Task: estimate the rev-vdW-DF2 result for the elementary step Al(C2H5)Cl2* → AlCl2* + C2H5* on θ-CuAl2(001) with Al termination (remark: this method missed its lab check).
Answer: transition-state energy relative to the adsorbed reactant 0.66 eV and E_a,app (from the gas-phase reactant) -1.04 eV

Task: estimate the HSE result for Pt_Si in c-Si (net spin 0 μB at charge 0 and 1 μB at charge -1) (remark: the spin is unsure; the carrier changes its orbital on the way; such barriers missed their lab check, and real ones can be far lower).
Answer: Marcus barrier for electron capture in charge state 0 0.02 eV

Task: estimate the RPBE result for Al at the Σ9 symmetric tilt grain boundary with [1-10] tilt axis and (114) habit plane in fcc Cu (one solute atom per 1.08 nm²) (remark: only its sign in r2SCAN was checked against measurements).
Answer: effect of solute on work of separation, per solute atom, Rice-Wang (positive = cohesion-enhancing, negative = embrittling), ground-state solute site on either fracture surface -0.01 eV

Task: estimate the r²SCAN with half a core hole result for an O atom (neighbours Ga at 1.87 Å (which has 4 O), Zn at 1.90 Å (3 O), Zn at 1.99 Å (4 O), In at 2.36 Å (5 O); 2.94 Å from the defect) at an O vacancy (charge +2; the missing O was bonded to 1 Ga and 2 Zn; nearest metals Zn at 2.6 Å, Zn at 2.8 Å, Zn at 2.9 Å, Ga at 2.9 Å and Ga at 3.5 Å) in InGaZnO4 in the amorphous phase (remark: such values missed their lab check; a learned potential made the glass).
Answer: shift in the O K-edge absorption threshold with respect to the same atom without the defect 0.22 eV and defect-induced shift of the same atom's O K-edge absorption centroid 0.01 eV

Q: What does r²SCAN+rVV10//rev-vdW-DF2 give for SiI2 adsorbed on Si/Ti-terminated C54-TiSi2(131) (axes a < b < c) (remark: the same calculation in rev-vdW-DF2 missed its lab check; some starts fell apart, so it may be short-lived)?
A: The adsorption energy, with more negative values meaning stronger binding is -3.36 eV and the formation energy relative to HI(g), SiH4(g) and H2(g) is -3.18 eV.

Q: What does rev-vdW-DF2 give for Ni(Me-amd)2 adsorbed on Ni/Si-terminated NiSi(111) precovered with 2.6 Si per nm² (1.54 nm² cell, Me-amd: N,N'-dimethylacetamidinate) (remark: the surface itself rearranges)?
A: The smallest bond length between Ni of the adsorbate and Si of the surface is 2.19 Å, the shortest Ni(adsorbate)–Ni(surface) bond length is 2.55 Å, the smallest bond length between N of the adsorbate and Si of the surface is 1.80 Å, the longest Ni–N bond in the adsorbed species is 1.98 Å, the longest C–N bond in the adsorbed species is 1.47 Å and the adsorbate C–C bond length is 1.50 Å.

Q: What does HSE06 on r²SCAN geometries give for a Zn atom (neighbours O at 1.88, 1.97, 2.03 and 2.17 Å; H at 1.83 Å; nearest metal Zn at 2.84 Å; 1.83 Å from the defect) at interstitial H (charge 0; as H on metal; nearest metals Zn at 1.8 Å, Zn at 2.1 Å, Ga at 2.4 Å, Zn at 2.4 Å and Zn at 2.9 Å) in In-Ga-Zn oxide (amorphous, 1:1:4 metal atomic ratio) (remark: a learned potential made the glass; this form is never the stable one in HSE06)?
A: The s-channel spin population in the atom's projector augmented-wave sphere is -0.007 electrons, the n_p↑ − n_p↓ within the atomic PAW sphere is 0.004 electrons and the on-site d spin population (PAW sphere) is 0.051 electrons.

Q: What does HISS + transition-state theory with a kT/h prefactor give for an O vacancy in the near-interface region of amorphous Al2O3 on (001)-oriented bixbyite In2O3 (0.0 Å into the amorphous Al2O3 from interface 2, total charge 0, reaction: the O vacancy + H2 → 2 H on its cations) (remark: one path at one site in one model; not checked against measurements)?
A: The decadic logarithm of the forward rate constant in 1/s, corrected for zero-point energy, at 125 °C is 9.4, the decadic logarithm of the forward rate constant in 1/s, corrected for zero-point energy, at 400 °C is 11.1, the log10(k_rev/s⁻¹) with zero-point energy correction at 125 °C is 3.4 and the log10(k_rev/s⁻¹) with zero-point energy correction at 400 °C is 7.5.

Q: What does RPBE//r²SCAN+rVV10 give for the reaction Ge-H* + MoO2Cl2 → Ge-MoO2Cl* + HCl (ligand exchange on a hydrogen-ended surface) on Ge(100)-(2×1), with one H on each dimer atom (1.28 nm² cell) (remark: not checked against measurements)?
A: The E_a (relative to the adsorbed state) is 1.28 eV, the apparent barrier referenced to separated reactants is 1.67 eV, the reverse activation energy from the adsorbed products is 0.65 eV and the overall activation energy, largest rise from any state to a later one, with desorption included is 1.67 eV.

Q: What does LAK on r²SCAN geometries give for an O atom (bonded to 1 In, 1 Ga and 1 Zn; 2.71 Å from the defect) at an O vacancy holding one H (charge -1; as H on metal; the missing O was bonded to 1 In, 1 Ga and 2 Zn; nearest metals Zn at 1.9 Å, Ga at 1.9 Å, Zn at 2.4 Å, In at 3.2 Å and Ga at 3.4 Å) in In-Ga-Zn oxide (amorphous, 3:1:2 metal atomic ratio) (remark: such values missed their lab check; a learned potential made the glass; it may ionize in a larger cell; metals trap two of the electrons, and in HSE06 such forms are almost never as stable as charge +1)?
A: The ¹⁷O NMR quadrupolar coupling parameter C_Q is 5.18 MHz.

Task: estimate the HSE result for Au_Hf in m-HfO2 (charge +2, spin 1/2, about C1 symmetry, nucleus: Hf with 7 O at 2.01 to 2.29 Å, 2.19 Å from the atom with the most spin, mean of 2 alike) (remark: the isotropic part lacks core polarization).
Answer: Hf-177 isotropic HFCC -14.9 MHz and ¹⁷⁷Hf dipolar HFC A_dip (A∥ = A_iso + 2A_dip) 0.77 MHz

Task: estimate the r²SCAN result for vacancy-assisted aluminum migration in HfN (hafnium nitride) (Fm-3m) (on N's site, paired with a vacancy of N).
Answer: Bader charge on Al at the saddle point 0.10 e, transition-state aluminum magnetic moment 0.0 Bohr magnetons, saddle-point relaxation volume 17.7 Å³ and closest Al-Hf contact in the saddle-point configuration 2.24 Å

Q: What does optB88-vdW//rev-vdW-DF2 give for the elementary step *SiCH3 + *H → *CH4 + *Si on the Si-terminated (011) surface of IrSi (b < a < c setting) (remark: not checked against measurements)?
A: The reaction energy with each species adsorbed separately is 0.26 eV.

Task: estimate the one-shot HSE06 on r²SCAN+rVV10 orbitals and geometries result for a free-standing (100) film of 6 cation layers cut from monoclinic (P21/c) Hf0.5Zr0.5O2 (Hf and Zr in alternate planes, with 1 × (O replaced by 2 F) on each face per 27 Å² cell) (remark: not checked against measurements; the k-mesh can miss a band edge).
Answer: ionization potential (IP) at the face with the higher vacuum level 9.84 eV, ionisation energy I measured to the lower of the slab's two vacuum levels 9.73 eV, electron affinity (EA) at the higher-vacuum-level face 4.26 eV, electron affinity (EA) on the lower-vacuum-level side 4.15 eV and calculated band gap (counting any surface states) 5.57 eV

Task: estimate the GGA-PBEsol result for atomic Zr adsorbed on the Si-terminated surface of (021)-oriented C49 ZrSi2 (ideal cut) (remark: the same calculation in r2SCAN missed its lab check on pure metals' adatoms; a lower form of the defect may exist; another, rearranged cut of this plane is lower; this ideal face wouldn't be stable in equilibrium).
Answer: migration barrier along [100] 1.43 eV and ΔE_f + ΔE_m for diffusive transport along [100], stoichiometric crystal at 300 °C 3.30 eV

Q: What does r²SCAN give for titanium on the tungsten sublattice at the γ_us configuration for (112) slip by 1/2[11-1] in W (Im-3m)?
A: The Bader charge of Ti at the site nearest the fault plane is 1.23 e, the nearest-neighbour distance of Ti at the site closest to the fault plane is 2.727 Å, the Q_Bader(Ti), far from the fault is 1.28 e, the nearest-neighbor distance of Ti far from the fault is 2.752 Å and the relaxation volume far from the fault is -0.5 Å³.

Task: estimate the optB88-vdW//rev-vdW-DF2 result for the surface step cyclo[CH2CH2CH2CH2CH2CH]* → cyclo[CH2CH2CH2CH2CHCH]* + H* on the Ru/Si-terminated CsCl-type RuSi(110) surface (remark: not checked against measurements).
Answer: reaction energy with each species adsorbed separately 0.22 eV

Task: estimate the r²SCAN + a Boltzmann size-effect model result for CsCl-type AlIr ((110) top surface, current in that plane and perpendicular to [001], single crystal with fully diffuse surfaces) (remark: not checked against measurements; its bulk resistivity comes from a calculation that missed its lab check).
Answer: film resistivity ρ at t = 5 nm, T = 295 K 22.8 μΩ cm, film resistivity ρ at t = 10 nm, T = 295 K 15.1 μΩ cm and film resistivity ρ at t = 20 nm, T = 295 K 10.4 μΩ cm

Q: What does rev-vdW-DF2 give for solid Zr(C14H14)Cl2 (C14H14 has SMILES c1c[cH-]c(C2CCC2c2ccc[cH-]2)c1) (molecular crystal, space group P21/c, 4 formula units per primitive cell)?
A: The mean r(Zr–Cl) is 2.450 Å, the mean r(Zr–C) is 2.521 Å, the shortest intermolecular Cl···H distance is 2.64 Å, the shortest intermolecular C···H distance is 2.63 Å and the minimum intermolecular H–H distance is 2.17 Å.

Q: What does one-shot HSE06 on r²SCAN+rVV10 orbitals and geometries give for an unsupported (010) nanosheet comprising 6 cationic layers of antipolar Pbca-ZrO2 (indexed on a 10.1 × 5.3 × 5.1 Å cell, bare) (remark: not checked against measurements)?
A: The surface energy per unit area (mean of both faces) is 1.54 J/m^2, the total energy relative to the bulk m-phase (P21/c) is 465.9 meV per cation and the parent-crystal ΔE vs. bulk monoclinic (P21/c) is 54.5 meV per cation.

Task: estimate the RPBE result for B substituting for Si at the metastable form of the coincidence interface of C54 TiSi2(001) with N-terminated wurtzite AlN(000-1) (one solute atom per 0.79 nm², matched at 4:9 surface cells, rotated by 0.1°, AlN strained by 2.5% and 1.9%, with a the shortest axis and c the longest) (remark: the same calculation in r2SCAN missed its lab check; an idealized interface, with no sites tried inside the AlN; the clean interface may be only metastable; the conductor would break within itself first; includes a transfer of charge that parted faces wouldn't have).
Answer: Rice-Wang ΔW_sep per solute, solute retained on the cleaved AlN surface (< 0 embrittling) -2.82 eV

Q: What does r²SCAN ΔSCF on HSE06 geometries give for an O atom (bonded to 1 Si at 1.59 Å and 1 Al at 1.71 Å with an angle of 119°; 2.7 Å from the defect's centre; 0.4 Å into the amorphous SiO2 from the interface) at an O vacancy (charge +2; 1.2 Å into the amorphous Al2O3 from the interface) in a stack of amorphous Al2O3 film on amorphous SiO2 (remark: atoms' shifts narrowly missed their lab check; one small model of the interface; includes a wider rearrangement of the stack)?
A: The O 1s core-level shift relative to the same atom in the defect-free structure is 0.40 eV.

Q: What does HSE06-D3(BJ)//r²SCAN+rVV10 with a ωB97M-V cluster correction give for the etch step (*Si)GeCl3 → *SiCl + GeCl2(g) (GeCl2 leaving; once the site has reacted with 2 HCl) on Si0.5Ge0.5(100)-(2×1), with one Cl on each dimer atom (at the Ge that starts bonded to Cl at 2.15, Cl at 2.16, Cl at 2.16 and Si at 2.45 Å, whose 2.16 Å bond breaks, whose 2.45 Å bond breaks, 1.22 nm² cell) (remark: r2SCAN+rVV10 missed its lab check on barriers; includes the strain of a crowded layer; may include the relief of strain in an etched pit; one random arrangement of the alloy)?
A: The reverse activation energy relative to the adsorbed products is 1.31 eV.

Q: What does LAK + Landauer transport give for the bcc Mo(110) / Ti-terminated C49 TiSi2(010) junction (listed from the bottom up, matched at 9:5 surface cells, strained by up to 1.5%, close-packed rows parallel) (remark: the same calculation in r2SCAN missed its lab check on sharp joins of pure metals; an idealized interface; may not be converged)?
A: The specific resistance is 8.10 fΩ m², the mean electron reflectance for upward incidence from the lower Mo is 91.7 %, the averaged electron reflection probability from the overlying TiSi2 side is 57.6 % and the ballistic Landauer conductance per unit area is 0.09213 ×10¹⁵ S/m².